Task: estimate the r²SCAN result for hexagonal Ir$_{3}$LaGe$_{2}$ (P6/mmm).
Answer: total magnetic moment per atom 0.00 μ_B/atom